First-principles data

- inward diffusion of H at the Al/Ni-terminated NiAl(110) surface, 1.4 H atoms/nm², from its most stable site up to 2.15 Å deep to that 2.15 to 4.3 Å deep, no tunneling: rev-vdW-DF2 + harmonic transition-state theory (remark: not checked against measurements) log₁₀ rate constant (s⁻¹) at 200 °C 6.3, log₁₀ rate constant (s⁻¹) at 300 °C 7.4, log₁₀ rate constant (s⁻¹) at 400 °C 8.3
- splitting of chemisorbed Al(C₂H₅)Cl₂ into adsorbed Al(C₂H₅)Cl and a chlorine adatom on Al-terminated θ-CuAl₂(001): rev-vdW-DF2 (remark: this method puts whole depositions too far uphill) reaction energy at infinite separation of the adsorbed species 0.10 eV
- HCOOH on the clean, siloxane-closed (0001) surface of α-quartz SiO₂, molecularly adsorbed at 0.70 per nm²: rev-vdW-DF2//r2SCAN+rVV10 (remark: not checked against measurements) adsorption energy E_ads (negative = exothermic) -0.29 eV
- AlN, chlorine substituting for nitrogen, charge +1, spin 1/2, about Cs symmetry, nucleus: Al with 3 N at 1.85 to 1.87 Å, 1 Cl at 2.46 Å and 2 Al at 2.59 to 2.60 Å, with the most spin: HSE06 ²⁷Al C_Q 10.8 MHz, EFG asymmetry (V_xx − V_yy)/V_zz 0.32, Voronoi spin population of the atom 0.313 electrons, s contribution to the site's PAW-sphere spin magnetisation 0.031 electrons, N_p↑ − N_p↓ in the atom's PAW sphere 0.082 electrons, d-orbital spin population in the atom's PAW sphere 0.025 electrons
- the reaction Mo((CH3)3CN)2(N(CH3)2)2* → Mo((CH3)3CN)(N(CH3)2)2* + (CH3)3CN* on Mo(321): RPBE//rev-vdW-DF2 (remark: no saddle was found on the path) E_a along the proposed path (from the adsorbed reactant) 0.60 eV, barrier along the proposed path, relative to the gas-phase reactant -0.15 eV
- an O vacancy in amorphous In-Zn oxide (In:Zn = 2:1), 168-atom sample no. 1, Fermi level at the conduction band minimum, against ½O2: HSE06 (remark: a learned potential made the glass; not checked against measurements) formation energy at the most stable site in charge state +2 1.32 eV, formation energy at the most stable site in charge state 0 2.08 eV
- Si, defect pair of silver at a substitutional site and the hydrogen interstitial, charge -1, spin 1/2, about Cs symmetry, nucleus: Si with 4 Si at 2.35 to 2.36 Å, 3.8 Å from the atom with the most spin, mean of 2 alike, the lower in axial coupling's size of 2 such: r2SCAN on HSE06 geometries (remark: not fully relaxed) Voronoi spin population of the atom 0.016 electrons
- bare TiN(100), bis(ethylbenzene)molybdenum adsorbed on a full inhibitor layer of 3-hexyne (bound by hexyne → C6H9* + ½ H2; 2.8 per nm²), 1.78 nm² cell: transition-state theory on r2SCAN+rVV10 (remark: not checked against measurements; a structure isn't fully relaxed; its electronic state is in doubt; with estimated vibrations) activation energy of non-dissociative desorption at 250 °C (Arrhenius) 0.68 eV, log10 of the frequency factor for molecular desorption in s⁻¹ at 250 °C 18.4, lg(k_des/s⁻¹), molecular desorption, T = 150 °C 10.4, lg(k_des/s⁻¹), molecular desorption, T = 250 °C 11.9, lg(k_des/s⁻¹), molecular desorption, T = 350 °C 13.0